DFT results

atomic N adsorbed as a layer on the Si- and Ti-terminated (0001) face of Ti5Si3, 10.4 N/nm² by r²SCAN+rVV10 on rescaled rev-vdW-DF2 geometries (remark: the same calculation in rev-vdW-DF2 missed its lab check on pure metals; the slab may have a lower magnetic state; metastable, as a structure with one of the layer's atoms under the surface lies lower) -> integral adsorption energy per N atom relative to gaseous NH3 − 3/2 H2, negative if exothermic -0.27 eV
a layer of atomic N on the Ru(10-11) surface, 4.5 N atoms/nm² by r²SCAN+rVV10 on rescaled rev-vdW-DF2 geometries (remark: the same calculation in rev-vdW-DF2 missed its lab check on pure metals) -> integral adsorption energy per N atom relative to gaseous NH3 − 3/2 H2, negative if exothermic -0.10 eV